HSE06 on r²SCAN geometries gives an O vacancy holding two H (charge +1; as two H on metals; the missing O was bonded to 2 In, 1 Ga and 1 Zn; nearest metals Ga at 1.7 Å, Zn at 2.0 Å, In at 2.6 Å, In at 2.9 Å and Ga at 3.1 Å) in low-density a-InGaZnO4 model with ρ = 5.53 g·cm⁻³ (remark: not checked against measurements; a learned potential made the glass; the structure isn't a minimum in HSE06; this form is never the stable one in HSE06) a standard deviation of the full EPR spectrum due to In, Ga and H hyperfine splittings of 17.0 mT, a standard deviation σ of the entire In, Ga and H hyperfine pattern in ESR after removing the nucleus with the largest contribution of 6.4 mT and a normalized participation ratio of the spin density (~170-atom cell) of 0.020.